Simulation summary

Compound; Symmetry; Method; K_0 [GPa]
CsBaPd6Si2; P6/mmm; r2SCAN meta-GGA; 14
Ba5LaTh25P32 (barium lanthanum thorium phosphide); P2/m, No. 10; r2SCAN meta-GGA; 90
MnAl30GeO48; P1, No. 1; r2SCAN meta-GGA; 251
Ni2CuAl5 intermetallic; R-3m, No. 166; r2SCAN meta-GGA; 128
GaAl4As5 (gallium aluminum arsenide); I-4, No. 82; r²SCAN+rVV10; 77
Ca6MgRh2; Immm; r²SCAN+rVV10; 34
Nb2CCl2 MXene; P-3m1, No. 164; r²SCAN+rVV10; 34
B4As4S7; P-1, No. 2; r²SCAN+D4; 28
KCo2Sb2 (potassium cobalt antimonide); I4/mmm, No. 139; r²SCAN+rVV10; 32
Mg4Ta6Mo6In2C9; C2/m; r2SCAN meta-GGA; 161
K3NaSn2O6; C2/m; r2SCAN meta-GGA; 90
Zr8TiNbZn2Sb4; I-42m; r2SCAN meta-GGA; 125